clean Ru(0001) surface, bis(ethylcyclopentadienyl)ruthenium adsorbed on a full inhibitor layer of pyridine (bound by pyridine → pyridine*; 2.5 per nm²), 10 Pa gas pressure, 1.57 nm² cell
functional: transition-state theory on r²SCAN+rVV10
remark: not checked against measurements; with estimated vibrations
log10 of the fractional coverage of physisorbed or chemisorbed intact molecules in equilibrium with the gas at 250 °C, not counting reactions: -6.3

bare (100) face of TiN, tetrakis(dimethylamido)hafnium adsorbed on a full inhibitor layer of acetylacetone (enol) (bound by Hacac → C5H7O2* + ½ H2; 3.4 per nm²), 10 Pa gas pressure, 1.78 nm² cell
functional: transition-state theory on r²SCAN+rVV10
remark: not checked against measurements; its electronic state is in doubt; with estimated vibrations
log10 of the fractional coverage of physisorbed or chemisorbed intact molecules in equilibrium with the gas at 250 °C, not counting reactions: -9.3

a-SiO<sub>2</sub> slab with 4.1 surface OH per nm², tricarbonyl(trimethylenemethane)ruthenium adsorbed on a full inhibitor layer of methanesulfonic acid (bound by MeSO3H + OH* → CH3SO3* + H2O; 3.4 per nm²), less one molecule per cell,, 10 Pa gas pressure, 1.45 nm² cell
functional: transition-state theory on HSE06-D3(BJ)//r²SCAN+rVV10
remark: not checked against measurements; one patch of a glass that a learned potential made; the slab has a lower form; with estimated vibrations
log10 of the fractional coverage of physisorbed or chemisorbed intact molecules in equilibrium with the gas at 250 °C, not counting reactions: -5.9

clean Cu(111) surface, tetrakis(dimethylamido)hafnium adsorbed on a full inhibitor layer of 1,2,4-triazole (bound by triazole → C2H2N3* + ½ H2; 5.4 per nm²), 10 Pa gas pressure, 1.48 nm² cell
functional: transition-state theory on optB88-vdW//r²SCAN+rVV10
remark: not checked against measurements; with estimated vibrations
log10 of the fractional coverage of physisorbed or chemisorbed intact molecules in equilibrium with the gas at 250 °C, not counting reactions: 0.0